DFT results

* vanadium on Se's site in free-standing monolayer 2H-WSe2: r²SCAN+rVV10 charge state with the lowest formation energy at midgap EF 0.00 e